First-principles data

| Compound | Symmetry | Case | Method | Remark | Result |
|---|---|---|---|---|---|
| rutile stannic oxide | #136 | F_O-V_Sn pair, charge -2, spin 1/2, about C1 symmetry, nucleus: O with 2 Sn at 2.07 to 2.10 Å, with the most spin | hybrid DFT (HSE06) | - | net p spin on the atom (in its PAW sphere) 0.725 electrons |
| quartz (silicon dioxide) | #154 | C_Si-V_O pair, most stable configuration of each charge state | DFT (r2SCAN) | depends on the cell's size; not checked against measurements | lowest principal value of the elastic dipole (positive if it expands the crystal) (charge -2, Fermi level at the valence band top) -14.4 eV; middle principal value of the elastic dipole (positive if it expands the crystal) (charge -2, Fermi level at the valence band top) -2.0 eV; highest principal value of the elastic dipole (positive if it expands the crystal) (charge -2, Fermi level at the valence band top) 11.8 eV |
| Nb(CH2)* on Si-terminated NbSi2(10-12) | - | - | optB88-vdW//rev-vdW-DF2 | the same calculation in rev-vdW-DF2 missed its lab check | formation energy (against Nb(s), CH4(g) and H2(g)) 0.79 eV |
| diamond cubic Si | Fd-3m | Al on Si's site next to Ga on Si's site, charge 0 | DFT (r2SCAN) | such values missed their lab check; one k-point can split like atoms by about 0.3 eV; the frozen core may make Si's shifts 10 to 20% too large | initial-state Si 2p binding-energy shift from the perfect crystal (mean over 2 atoms 3.0 Å from the defect's centre, the lower in value of 2 sorts there) -0.37 eV; initial-state Si 2p binding-energy shift from the perfect crystal (mean over 3 atoms 3.0 Å from the defect's centre, the higher in value of 2 sorts there) -0.19 eV; initial-state Si 2p binding-energy shift from the perfect crystal (one atom 3.1 Å from the defect's centre) -0.43 eV; initial-state Si 2p binding-energy shift from the perfect crystal (mean over 2 atoms 4.1 Å from the defect's centre) -0.07 eV; initial-state Si 2p binding-energy shift from the perfect crystal (mean over 3 atoms 4.8 Å from the defect's centre) 0.09 eV; initial-state Si 2p binding-energy shift from the perfect crystal (one atom 4.9 Å from the defect's centre, the lower in value of 2 sorts there) 0.03 eV |
| initially clean a-HfO2 after O → 2 F exchange at 5.0 O sites per nm² | - | 1.20 nm² surface cell | r²SCAN+rVV10 | a rebuilt layer, which a real surface needn't reach; one patch of a glass that a learned potential made | highest occupied level of the slab's upper half (relative to vacuum) -7.78 eV; lowest unoccupied level of the slab's upper half (relative to vacuum) -3.36 eV |
| Hf0.5Zr0.5O2 (polar orthorhombic Pca2₁) doped with Sc on 6.25% of the cation sublattice and charge-balanced by vacancies on 1.56% of O sites | - | zero stress, single Hf15Zr15Sc2O63 SQS cell, homogeneous polarization switching with polar and spacer layers interchanged | r²SCAN+rVV10 | not checked against measurements | energy of the reversed state relative to the start, with the dopants left in place 13.1 meV per formula unit; spontaneous polarization (half the charge switched along c) 49.8 μC/cm² |
| the reaction PH2* → PH* + H* on Si-terminated hexagonal MoSi2(10-11) | - | - | harmonic transition-state theory on r²SCAN+rVV10//rev-vdW-DF2 | the same calculation in rev-vdW-DF2 missed its lab check on barriers; the surface itself rearranges; the saddle is mainly another motion than the bond's breaking | log10 of the forward rate constant in s⁻¹ (200 °C) 4.9; log10 of the forward rate constant in s⁻¹ (300 °C) 6.3; log10 of the forward rate constant in s⁻¹ (400 °C) 7.4 |
| pristine tungsten (100) surface | - | one impact of a neutral 8 eV He atom, perpendicular impact on a slab at 0 K, lateral offsets of 1.86 and 1.99 Å from two uppermost W atoms, depth positive below the highest host atom and negative above | r²SCAN molecular dynamics | one trajectory, not a mean | kinetic energy of the slab (at 0.7 fs) 0.00 eV; kinetic energy of the slab (at 4 fs) 0.00 eV; kinetic energy of the slab (at 7.4 fs) 0.00 eV; kinetic energy of the slab (at 10.9 fs) 0.00 eV; kinetic energy of the slab (at 14.7 fs) 0.01 eV; kinetic energy of the slab (at 19.3 fs) 0.04 eV |
| aqueous oxidation of the Si-Si bond of SiH2(SiH3)-SiH3 (a cluster model of silicon) by H2O2 with F⁻ | - | extra explicit H2O: 3, etchant: 1 M and preassociated, oxidation: multistep | r²SCAN-D4/SMD//B3LYP-D4 | this method missed its lab check | Gibbs energy of the reactant complex relative to the separated reactants (25 °C) 24.2 kJ/mol; Gibbs energy of the first transition state relative to the separated reactants (Si-O forms and 2 H transfers, 25 °C) 66.8 kJ/mol; Gibbs energy of the intermediate relative to the separated reactants (with the bond whole, 25 °C) 65.5 kJ/mol; Gibbs energy of the second transition state relative to the separated reactants (Si-O forms, Si-Si breaks, O-O breaks and 4 H transfers, 25 °C) 64.4 kJ/mol; Gibbs energy of the product complex relative to the separated reactants (25 °C) -458.2 kJ/mol |
| pristine rhodium (111) substrate | - | O atom (bonded to H and C, and to Rh of the surface; donating an H bond to O) of intact adsorbed acetylacetone (enol), θ = 1.01 nm⁻² | RPBE ΔSCF on r²SCAN+rVV10 geometries | its lab check passed, but had no case like this | core-level O 1s binding energy (from the Fermi level, calibrated to one measured line) 532.18 eV |
| tetragonal SrTiO3(001) (clean, SrO-terminated) | - | etch step *Sr + *OH + HBr(g) → *Sr-Br + H2O(g) (HBr turning OH into H2O, with its Br going to Sr; once the site has reacted with 1 HBr), 1.21 nm² surface cell | ωB97M-V//r²SCAN+rVV10 | not checked against measurements | reaction energy (from the separated reactants to the separated products) -1.10 eV |
| gaseous TiCpH3⁺ | - | doublet, rearranged, cation of: (cyclopentadienyl)trihydridotitanium | ωB97X-D3(BJ) | - | shortest Ti-C distance 2.261 Å; shortest Ti-H distance 1.684 Å |
| amorphous InGaZnO4 (cooled at 270 K/ps) | - | O atom (bonded to 2 In and 1 Ga; 3.90 Å from the defect) at an O vacancy (charge 0; the missing O was bonded to 2 In, 1 Ga and 1 Zn; nearest metals Zn at 1.8 Å, In at 1.9 Å, In at 2.7 Å, Ga at 3.3 Å and Ga at 3.5 Å) | DFT (r2SCAN) | not checked against measurements; a learned potential made the glass; includes a lasting rearrangement of the glass; with the core hole its sign may differ | initial-state O 1s binding-energy shift (relative to its element's mean in the defect-free film) -0.53 eV; initial-state O 1s binding-energy shift (relative to the same atom without the defect) -0.16 eV |
| [Si(C2H4NO2)(OH)3] (solvent: water) | - | trigonal bipyramidal, singlet, ligand bound by 1 amine N and 1 carboxyl O; ligand, in any protonation state: glycinate | ωB97M-V/SMD//B3LYP-D4 with no outer waters | - | intrinsic atomic orbital charge on Si 1.88 e; intrinsic atomic orbital charge on the glycinate ligand -0.32 e; mean intrinsic atomic orbital charge per hydroxide ligand -0.52 e; intrinsic atomic orbital charge on the most positive H 0.414 e |
| zinc-blende InP | F-43m | Pt on In's site, in the growth that favours it most, with chemical potentials relative to the elements of -1.37 eV for Pt and -0.2 eV for In | r²SCAN+rVV10 with HSE06 band edges | not checked against measurements | formation energy with Fermi level at valence band top (charge +1) 2.58 eV; formation energy with Fermi level at valence band top (charge 0) 3.04 eV; formation energy with Fermi level at valence band top (charge -1) 3.91 eV; formation energy with Fermi level at valence band top (charge -2) 5.25 eV; formation energy with Fermi level in mid gap 3.04 eV |
| HfO2 (polar orthorhombic Pca2₁) doped with Ba on 3.12% of the cation sublattice and charge-balanced by vacancies on 1.56% of O sites | - | (001) epitaxial film, biaxial strain of 0%, alloy modelled by one Hf31BaO63 SQS, spatially uniform switching by oxygen transit through the metal planes, via Pbcm | DFT (r2SCAN) | the same calculation in r2SCAN+rVV10 missed its lab check; real films switch at far lower fields | intrinsic coercive field from the path's steepest slope (forward) 20.6 MV/cm; intrinsic coercive field from the path's steepest slope (backward) 19.1 MV/cm |
| β-trisilicon tetranitride | #176 | Mg_Si defect, q = -2, n_def = 1 × 10²⁰ cm⁻³, no scattering by free carriers | PBEsol (partly with r²SCAN force constants) + T-matrix and Boltzmann transport | the same calculation in r2SCAN missed its lab check on dopants that give free carriers; the defect's scattering is probably a little low; this method makes the pure crystal's conductivity far too high | mean phonon-defect scattering rate from the force-constant change alone (2 THz) 1.1 ns⁻¹; mean phonon-defect scattering rate from the force-constant change alone (3 THz) 12 ns⁻¹; mean phonon-defect scattering rate from the force-constant change alone (4 THz) 22 ns⁻¹; mean phonon-defect scattering rate from the force-constant change alone (6 THz) 190 ns⁻¹; mean phonon-defect scattering rate from the force-constant change alone (8 THz) 170 ns⁻¹; mean phonon-defect scattering rate from the force-constant change alone (12 THz) 110 ns⁻¹ |
| hexagonal gallium(III) nitride | - | F_N-P_N pair, charge +2, atom: F with 4 Ga at 2.17 to 2.24 Å, part of the defect | PBEsol ΔSCF on r²SCAN geometries | such values missed their lab check, which had only other elements | core-level F 1s binding-energy shift (relative to F on N's site at charge +2) -0.11 eV |
| near-interface N dangling bond back-bonded to two Si for Si3N4 on Si(001) | - | in the amorphous Si3N4, 3.1 Å away from interface 1 | hybrid DFT (HSE06) | one site in one model; one charge is only metastable; this method missed its lab check | transition level above valence band of Si (+1/0) -1.24 eV |
| the gas-phase reaction AlFI2 → AlI2 + F | - | - | ωB97M(2)//PBE0-D3(BJ) | not checked against measurements | reaction enthalpy at 298 K 622.1 kJ/mol |
| amorphous HfAl2O5 | - | one He atom | r²SCAN on r²SCAN+rVV10 geometries | not checked against measurements; a learned potential made the glass | barrier to permeation (highest point of the easiest path through the glass, relative to the free gas, median over 5 cells) 1.67 eV; barrier to diffusion (highest point of the easiest path through the glass, relative to the lowest site, median over 5 cells) 1.32 eV |
| Mg and Ge co-doped wurtzite GaN (12.5% and 12.5% of cation sites, respectively) | - | fully relaxed Ga36Mg6Ge6N48 supercell, one special quasi-random structure | hybrid DFT (HSE06) | not checked against measurements | electromechanical coupling kt² 2.1 % |
| gas-phase reaction InF3 → InF2 + F | - | - | a collision-limit estimate on r²SCAN-D4//PBE0-D3(BJ) | not checked against measurements | log10 of an upper bound on the high-pressure rate constant in s⁻¹ (200 °C) -28.8; log10 of an upper bound on the high-pressure rate constant in s⁻¹ (300 °C) -20.7; log10 of an upper bound on the high-pressure rate constant in s⁻¹ (400 °C) -15.1 |
| [Ru(CH3N5)2(OH)2(H2O)2]⁺ dissolved in water | - | octahedral, doublet, ligand bound by 2 ring N, protonated at ring N ×2; ligand, in any protonation state: 5-aminotetrazolate | ωB97M-V/SMD//B3LYP-D4 with no outer waters | - | intrinsic atomic orbital charge on Ru 1.24 e; mean intrinsic atomic orbital charge per 5-aminotetrazolate ligand 0.22 e; mean intrinsic atomic orbital charge per water ligand 0.15 e; mean intrinsic atomic orbital charge per hydroxide ligand -0.49 e; intrinsic atomic orbital charge on the most positive H 0.439 e; spin population on Ru 0.86 |
| pristine ruthenium (0001) substrate | - | surface Ru atom (bonded to 9 Ru, and to C of the adsorbate; level with the adsorbate-free surface's top heavy atom; one of 2 alike) beside intact adsorbed hexafluorobutadiene, θ = 0.99 nm⁻² | r²SCAN ΔSCF on r²SCAN+rVV10 geometries | its lab check passed, but had no case like this | core-level Ru 3d5/2 binding energy (from the Fermi level, calibrated to one measured line) 279.64 eV; core-level Ru 3d5/2 binding-energy shift (relative to the substrate's own line) -0.35 eV; initial-state part of the Ru 3d5/2 shift (relative to the substrate's own line) -0.34 eV; final-state (screening) part of the Ru 3d5/2 shift (relative to the substrate's own line) -0.01 eV |
| hexagonal Y5Ge3 | #193 | r²SCAN geometry | r²SCAN + spin-orbit coupling + Boltzmann transport with a constant relaxation time | the same calculation in r2SCAN missed its lab check on Hall coefficients for a constant mean free path | ordinary weak-field Hall coefficient at 295 K (negative if electron-like) (field along a) -20.3 ×10⁻¹⁰ m³/C; ordinary weak-field Hall coefficient at 295 K (negative if electron-like) (field along c) -21.0 ×10⁻¹⁰ m³/C; ordinary weak-field Hall coefficient at 295 K (negative if electron-like) (averaged over directions) -20.6 ×10⁻¹⁰ m³/C |
| RuO4 on the unhydroxylated, clean rutile TiO2(110) slab | - | molecular adsorbate, areal density 0.87 nm⁻² | r²SCAN+rVV10 | - | shortest bond from adsorbate O to surface Ti 2.35 Å; largest change in Ru-O bond length on adsorption 0.019 Å |
| zinc-blende Ge0.5Si0.5 | - | Y_Ge defect, chemical potentials referenced to the elemental phases | hybrid DFT (HSE06) | a hybrid suits this metal reservoir poorly; not checked against measurements | formation energy with Fermi level in mid gap 2.13 eV; most stable charge with Fermi level in mid gap -1 e; formation energy with Fermi level at valence band top (charge -1) 2.67 eV |
| SiN:H (amorphous, H content 20 at.%, model Si44N62H26) | - | one CH4 molecule, at the minimum-energy site of one simulation cell, centre 1.91 Å from the closest atom of the guest-free glass, closest contact H···H = 1.91 Å | r²SCAN on r²SCAN+rVV10 geometries | not checked against measurements; the glass is a bond-switching model | solution energy (from the free gas, negative if bound) 0.81 eV |
| gas-phase reaction Si(CH3)2(N(CH3)2)2 + Si(NH2)4 → Si(CH3)2(NH2)(N(CH3)2) + Si(NH2)3(N(CH3)2) | - | second reactant: a molecular model of an amino group; surface modeled: silicon nitride | transition-state theory with Eckart tunneling on PW6B95-D3(BJ)//ωB97X-D3(BJ) | not checked against measurements; one step's saddle wasn't found in DFT | log10 of the rate constant in cm³ molecule⁻¹ s⁻¹ (100 °C, high-pressure limit) -32.6; log10 of the rate constant in cm³ molecule⁻¹ s⁻¹ (200 °C, high-pressure limit) -29.3; log10 of the rate constant in cm³ molecule⁻¹ s⁻¹ (300 °C, high-pressure limit) -27.1; log10 of the rate constant in cm³ molecule⁻¹ s⁻¹ (400 °C, high-pressure limit) -25.5 |
| dissociation of Ni(cyclo[CCHCHCHCH])* into Ni* and cyclo[CCHCHCHCH]* on the Al/Ni-terminated NiAl(110) surface | - | - | optB88-vdW//rev-vdW-DF2 | the same calculation in rev-vdW-DF2 missed its lab check; no saddle was found on the path | energy of the proposed path's top above the adsorbed reactant 0.96 eV |
| Ti on Ga's site with added H near the interface of amorphous Al2O3 on amorphous InGaZnO4 | - | 2.2 Å into the amorphous InGaZnO4 from interface 1 | hybrid DFT (HSE06) | one site in one model; includes a wider rearrangement of the stack; not checked against measurements | binding energy (positive if bound) relative to interstitial H 4.7 Å into the amorphous InGaZnO4 (Fermi level at the VBM of amorphous InGaZnO4) -0.28 eV; binding energy (positive if bound) relative to interstitial H 4.7 Å into the amorphous InGaZnO4 (Fermi level at mid-gap of amorphous InGaZnO4) -0.28 eV; binding energy (positive if bound) relative to interstitial H 4.7 Å into the amorphous InGaZnO4 (Fermi level at the CBM of amorphous InGaZnO4) -0.28 eV |